Computed values

According to r2SCAN+SOC, HfVB2 (1 0 0) (Pmn21, orthorhombic) (9.2 Å film) (remark: doubtful: it includes the strain energy of another functional's geometry) has a specific surface energy of 3.22 J m-2.

According to DFT-PBEsol, the (100) surface of HfNi2Si2 (I4/mmm) (7.4 Å film) has a specific surface energy of 2.53 J m-2.

According to DFT-PBE, MoSi2-type Cr2Al has a DOS within ~0.2 eV of E_F of 0.884 states/eV per atom and an average Fermi velocity of 2.616 10⁵ m/s.

At the MACE-MPA-0 (machine-learned potential) level, a neutral missing sodium atom (VNa) in NaNCO (R3m, rhombohedral) (52-atom cell, from the pure elements) shows an energy of formation of 2.72 eV.